Br5Hg5Sb2 (space group P-1, No. 2) | r2SCAN+rVV10 | states at the Fermi level: 0.12 per eV per atom
CoHfLa (space group P4/nmm, No. 129) | r²SCAN | permittivity at 633 nm (ε1): 2.1 | permittivity at 633 nm (ε2): 23
F4Fr2Hg (space group I4/mmm, No. 139) | HSE | calculated least direct gap: 5.12 eV | calculated band gap with spin-orbit coupling: 3.58 eV | calculated least direct gap with spin-orbit coupling: 4.94 eV
AuIrLa6Ru2 (space group R3, No. 146), 193Ir Mössbauer resonance | r²SCAN | isomer shift against Ir metal (Ir): 3.65 mm/s
F6PbTlY (space group P4_2nm, No. 102) | r²SCAN | electrons per atom (filled shells, Pb 6p): 0.6 | band centre from the valence band top (filled shells, Pb 6p): -3.53 eV | electrons per atom (filled shells, Y 4d): 1.0 | band centre from the valence band top (filled shells, Y 4d): -3.35 eV | electrons per atom (filled shells, F 2p): 5.6 | band centre from the valence band top (filled shells, F 2p): -2.78 eV
Eu5In2Sb6 (space group Pbam, No. 55) | r2SCAN+rVV10 | resistivity times mean free path along worst axis: 389 ×10⁻¹⁶ Ω m² | spin polarisation of current: -10 %
ordered Sr0.25Ca0.75Al2 (space group R3m, No. 160) | r²SCAN | electrons per atom (filled shells, Al 3p): 2.5 | band centre from the Fermi level (filled shells, Al 3p): -2.70 eV
AsBi4La5 (space group I4/mmm, No. 139) | r2SCAN+rVV10 | nearest neighbours (La–As): 3.09 Å | nearest neighbours (La–Bi): 3.24 Å
Cu3Ga4PdSr2 (space group P-4m2, No. 115) | r²SCAN | width of hyperbolic range: 0.00 eV | mean interband ε2 from 800 to 2500 nm: 40
IrPt4U (space group F-43m, No. 216) | r²SCAN | interband ε2 (3 eV): 16 | interband ε2 (5 eV): 9.0
GeIn2Se4 (space group C2/m, No. 12) | r2SCAN+rVV10 | electrons per atom (filled shells, In 5s): 1.0 | band centre from the valence band top (filled shells, In 5s): -6.23 eV | electrons per atom (filled shells, In 5p): 1.6 | electrons per atom (filled shells, Ge 4s): 1.9 | band centre from the valence band top (filled shells, Ge 4s): -6.93 eV | electrons per atom (filled shells, Ge 4p): 1.9
LaCeRu2Sn2 (space group Cm) | r²SCAN | absorption of a small sphere in water (400 to 700 nm): 14 μm²/μm³ | absorption of a small sphere in water (700 to 1350 nm): 4.8 μm²/μm³
K3Mo2NpO10 (space group P-1, No. 2) | r²SCAN | magnetic moment: 0.00 μB per atom
F12P4Pt (space group I-43m, No. 217) | r2SCAN+rVV10 | mean Bader charge (Pt): -0.49 e | mean Bader charge (P): 2.58 e | mean Bader charge (F): -0.82 e
Ga4Ir3Pt (space group P4/mmm, No. 123) | r²SCAN | states at the Fermi level per eV per atom of its element (Ir 5d): 0.22 | states at the Fermi level per eV per atom of its element (Pt 5d): 0.16 | states at the Fermi level per eV per atom of its element (Ga 4s): 0.078 | states at the Fermi level per eV per atom of its element (Ga 4p): 0.10
Ba2Fe2O6Sr (space group I4/mmm, No. 139) | r2SCAN+U | hole mass (in the ab plane): 0.85 m_e
Ag2AuTe5 (space group C2/m, No. 12) | r2SCAN+rVV10 | formation energy: -0.01 eV per atom
CaPdPt (space group Imma) | r²SCAN | elastic constant (C44): 62.5 GPa | elastic constant (C55): 62.3 GPa | elastic constant (C66): 38.8 GPa
Pd8Pt3Au (space group P-1) | r²SCAN | magnetisation: 0.28 T | spin polarisation at Fermi level: -53 %
Pt3Sc4 (space group R-3, No. 148) | r²SCAN | nearest neighbours (Sc–Pt): 2.71 Å
Sc2RuGe2 (space group Immm) | HSE | calculated band gap: 0.00 eV
AgNRhSr2 (space group P4/mmm, No. 123) | r²SCAN (remark: metallic, and in good metals electrons carry most of the heat) | bulk over shear modulus: 1.93 | longitudinal sound speed: 4.41 km/s | transverse sound speed: 2.44 km/s | mean sound speed: 2.72 km/s | Debye temperature: 288 K | minimum lattice thermal conductivity: 0.65 W/(m K)
V2Ru3Pd3 (space group Pmmm) | r²SCAN | formation energy: -0.12 eV per atom
Cl8CsYZn2 (space group R-3, No. 148) | r2SCAN+rVV10 | electron mass (in the ab plane): 1.4 m_e | electron mass (along c): 42 m_e
Rh3S4V (space group P-43m, No. 215) | r²SCAN | mean Bader basin volume (Rh): 19.5 Å³ | mean Bader basin volume (V): 8.9 Å³ | mean Bader basin volume (S): 23.9 Å³
Ca3Cu6Zn2 (space group Im-3m, No. 229) | r²SCAN | nearest neighbours (Cu–Zn): 2.51 Å | nearest neighbours (Ca–Cu): 2.92 Å
F12Fr2LiPd3 (space group R-3m, No. 166) | r²SCAN | formation energy: -2.07 eV per atom
Ca2Sn3Zn2 (space group Cmcm, No. 63) | r²SCAN | absorption of a small sphere in water (400 to 700 nm): 13 μm²/μm³ | absorption of a small sphere in water (700 to 1350 nm): 4.6 μm²/μm³
InPdZr2 (space group P4/mmm, No. 123) | r²SCAN (remark: metallic, and in good metals electrons carry most of the heat) | electronic thermal conductivity by Wiedemann Franz at 300 K: 25 W/(m K) | bulk over shear modulus: 2.68 | longitudinal sound speed: 4.56 km/s | transverse sound speed: 2.28 km/s | mean sound speed: 2.55 km/s | Debye temperature: 280 K | minimum lattice thermal conductivity: 0.69 W/(m K)
Ni2SbZr5 (space group I4/mcm, No. 140) | r²SCAN | states at the Fermi level per eV per atom of its element (Zr 4d): 1.04 | states at the Fermi level per eV per atom of its element (Ni 3d): 0.40 | states at the Fermi level per eV per atom of its element (Sb 5s): 0.022 | states at the Fermi level per eV per atom of its element (Sb 5p): 0.12
NbMnGe (space group Pnma) | r²SCAN | states at the Fermi level: 0.51 per eV per atom
Ni2RhSr (space group R-3m, No. 166) | r²SCAN | magnetic moment: 0.19 μB per atom